Computed values

With r²SCAN, we obtain for SrRu2O6 (P-31m) (bands: r2scan) a bandwidth W of the frontier d manifold of 2.36 eV, a maximum hopping amplitude t_max of the frontier d bands of 0.373 eV, a dimension of the network formed by the dominant hoppings t_ij of 2 and an energy spread of the frontier d-orbital levels of 0.22 eV.
Calculations on VO2 (Pca21) (bands: r2scan) with r²SCAN yield a bandwidth W of the frontier d manifold of 2.18 eV, a maximum hopping amplitude t_max of the frontier d bands of 0.327 eV and an energy spread of the frontier d-orbital levels of 0.54 eV.
Calculations on MgVSe2 (R-3m) (bands: r2scan) with r²SCAN yield a bandwidth W of the frontier d manifold of 1.60 eV, a maximum hopping amplitude t_max of the frontier d bands of 0.223 eV and an energy spread of the frontier d-orbital levels of 0.15 eV.
Calculations on Li2RuNbO6 (Pc) (bands: r2scan) with r²SCAN yield a bandwidth W of the frontier d manifold of 2.29 eV, a maximum hopping amplitude t_max of the frontier d bands of 0.336 eV, a dimension of the network formed by the dominant hoppings t_ij of 2 and an energy spread of the frontier d-orbital levels of 0.24 eV.